Calculations on the tantalum rhenium sulfide Ta₃Re₂S (space group P4/nmm, tetragonal) with r2SCAN+rVV10 yield a volume of 16 Å³/atom.
Calculations on mercury(II) telluride (space group C2/c, monoclinic) with r²SCAN yield a formation energy of -0.2 eV/atom. Experimentally, HgTe (F-43m) has a formation enthalpy of -33.9 kJ/mol, or -0.176 eV/atom (298 K).